Simulation summary

Task: estimate the MS1 result for Li2KF3 (space group No. 139).
Answer: average electron effective mass 0.63 m0

Task: estimate the HSE result for MoBaPO6 (space group No. 149) (remark: not the ground state).
Answer: average electron effective mass 1.07 m0

Task: estimate the SCAN+rVV10 result for ZnMg4Se5 (space group No. 119).
Answer: average electron effective mass 0.20 m0

Q: What does BEEF-vdW give for Rb4HgP2 (space group R-3m)?
A: The average electron effective mass is 0.28 m0.

Task: estimate the r²SCAN result for Zn2SiO4 (space group No. 164).
Answer: average electron effective mass 0.34 m0

Task: estimate the GGA-PBEsol result for Ca3S2BrCl (space group No. 8).
Answer: average electron effective mass 0.60 m0

Task: estimate the optPBE-vdW result for Sn3SeS5 (space group No. 146).
Answer: average electron effective mass 0.43 m0

Q: What does LDA give for CuBTe2 (space group I-42d) (remark: doubtful)?
A: The average electron effective mass is 0.41 m0.

Q: What does TASK give for AlAsO4 (space group No. 65)?
A: The average electron effective mass is 0.37 m0.

Q: What does optPBE-vdW give for AuAgBaSe2 (space group No. 67) (remark: doubtful)?
A: The average electron effective mass is 0.32 m0.

Task: estimate the GGA-PBEsol result for GaAl4N5 (space group I-4) (remark: doubtful).
Answer: average electron effective mass 0.37 m0

Task: estimate the HSE result for Ti2LaCsO6 (space group No. 12) (remark: doubtful).
Answer: average electron effective mass 1.15 m0

Task: estimate the LDA result for AlZn2AgS3O (space group No. 8).
Answer: average electron effective mass 0.19 m0

Q: What does TASK give for AlScLi2O4 (space group No. 121)?
A: The average electron effective mass is 3.07 m0.

Task: estimate the GGA-PBEsol result for ZrK2H6 (space group No. 189).
Answer: average electron effective mass 1.54 m0

Q: What does r2SCAN+SOC give for Ba3RaF8 (space group Pm-3m)?
A: The average electron effective mass is 0.50 m0.

Q: What does LDA give for Al5P2AsBi2 (space group C2) (remark: doubtful)?
A: The average electron effective mass is 0.30 m0.

Q: What does GGA-PBEsol give for SrBa4Te5 (space group No. 139) (remark: doubtful)?
A: The average electron effective mass is 0.36 m0.

Q: What does vdW-DF-cx give for TaScO4 (space group No. 119)?
A: The average electron effective mass is 0.47 m0.

Task: estimate the mBJ result for Au3TaTe4 (space group P-43m) (remark: doubtful).
Answer: average electron effective mass 1.26 m0

Q: What does mBJ give for AlCrF6 (space group No. 148)?
A: The average electron effective mass is 2.59 m0.

Task: estimate the LDA result for AlGa2InSb4 (space group No. 8) (remark: doubtful: the gap is so narrow that the bands may be inverted).
Answer: average electron effective mass 0.02 m0

Task: estimate the rVV10 result for Ga3AlO4F4 (space group No. 156).
Answer: average electron effective mass 0.32 m0

Q: What does r2SCAN+rVV10 give for InGeS (space group No. 166)?
A: The average electron effective mass is 0.09 m0.

Task: estimate the HSE result for AlGa4LuP6 (space group No. 156).
Answer: average electron effective mass 0.86 m0

Task: estimate the r²SCAN result for SnPb2SeTe2 (space group No. 44).
Answer: average electron effective mass 0.15 m0

Q: What does r²SCAN give for Cs2PbSe2O8 (space group R-3m)?
A: The average electron effective mass is 0.62 m0.

Q: What does r2SCAN+D3(BJ) give for Si2Se3S (space group No. 4)?
A: The average electron effective mass is 0.63 m0.

Q: What does MVS give for K2AlInO4 (space group P2/m)?
A: The average electron effective mass is 0.37 m0.

Q: What does r²SCAN give for HgNa2Rb2P2 (space group No. 166)?
A: The average electron effective mass is 0.30 m0.

Task: estimate the r²SCAN result for LiTiRhPb (space group F-43m).
Answer: average electron effective mass 4.31 m0

Q: What does BEEF-vdW give for Ti2HfSiC4 (space group No. 156)?
A: The average electron effective mass is 0.67 m0.